{"compound": "NiAs-type VTe", "method": "HSE", "mean AM spin splitting at the HSE06 level [eV]": 0.116}
{"compound": "Rb6NiPd2Cr6Te12", "space_group": "Fmmm, No. 69", "method": "HSE", "mean AM spin splitting at the HSE06 level [eV]": 0.133}